First-principles data

[PBE+U] rubidium manganese zinc fluoride (Rb3MnZn2F9) (P6_3/mmc, no. 194): length of lattice vector a = 6.074 Å, c-axis length = 14.88 Å